When La2Mg2Ni15 in R-3m is calculated with r2SCAN, the formation enthalpy is -0.15 eV/atom.
When C9H9ClO in Fdd2 is calculated with r2SCAN+rVV10, the formation enthalpy is -0.17 eV/atom.
When CaCu9Sn4 in I4/mcm is calculated with r2SCAN, the formation enthalpy is -0.12 eV/atom.
We ran r2SCAN on TiCrB3 in Cmcm and found that its formation enthalpy is -0.79 eV/atom.